{"formula": "wurtzite SiC", "case": "B replacing C (B_C)", "xc": "the study of a defect in HSE06 (with r2SCAN+rVV10's lattice and size correction)", "HSE06 donor charge transition level below the conduction band minimum [eV]": 2.88, "HSE06 defect acceptor level above the VBM [eV]": 0.62, "min(ET − EV, EC − ET) for the deepest defect level in HSE06 [eV]": 0.62}
{"formula": "monoclinic Ga4 Nb1 Zr1", "sg": "C2/m, monoclinic", "xc": "r2SCAN", "energy relative to the most stable decomposition products [meV atom⁻¹]": 38, "cohesive energy [eV atom⁻¹]": 4.38, "N(EF) [per eV per atom]": 0.28}
{"formula": "Sr2BeSbAs", "sg": "I4122", "xc": "HSE06", "calculated direct gap Eg^dir [eV]": 0.55}
{"formula": "(22-1)-oriented monoclinic Al1 Ga2 In1 O6 surface", "sg": "C2/c, monoclinic", "xc": "r2SCAN", "surface energy per unit area [J m-2]": 1.2}
{"formula": "trigonal Hg1 O6 Zn5", "sg": "P31m, trigonal", "xc": "r2SCAN+rVV10", "theoretical density [g cm⁻³]": 6.91, "energy relative to the most stable decomposition products [meV atom⁻¹]": 41, "cohesive energy [eV atom⁻¹]": 3.61}
{"formula": "Na4Mg2Sn6B9N9Se16", "sg": "P3m1", "xc": "HSE06", "calculated Eg [eV]": 1.0}
{"formula": "orthorhombic Ba1 Si4 Y3", "sg": "Pmmn, orthorhombic", "xc": "r2SCAN", "compression modulus [GPa]": 42}
{"formula": "tetragonal zircon BiVO4", "sg": "I41/amd, tetragonal", "xc": "r2SCAN", "compression modulus [GPa]": 125, "experiment": "BiVO4 (C2/c): bulk modulus = 150 GPa"}
{"formula": "monoclinic Ag12 Al1 Cd5 Gd1 Se12 Sn5 Te12", "sg": "C2, monoclinic", "xc": "HSE06", "calculated direct gap Eg^dir [eV]": 0.77}
{"formula": "tetragonal ordered Cd0.25Zn0.75O", "sg": "I-42m, tetragonal", "xc": "r2SCAN+rVV10", "cell volume per atom [Å³/atom]": 13}
{"formula": "triclinic ordered GeSe0.25S0.75", "sg": "P-1, triclinic", "case": "P replacing S (P_S)", "xc": "a hydrogen-like model (on r2SCAN+rVV10's band mass)", "remark": "a hydrogen-like estimate", "trap depth of the deepest defect level, relative to the nearest band edge [eV]": 0.04, "dopant acceptor ionisation energy from the valence-band edge [eV]": 0.04}
{"formula": "hexagonal B6 Si1 Ti4", "sg": "P-6m2, hexagonal", "xc": "r2SCAN", "formation energy [eV atom⁻¹]": -1.0}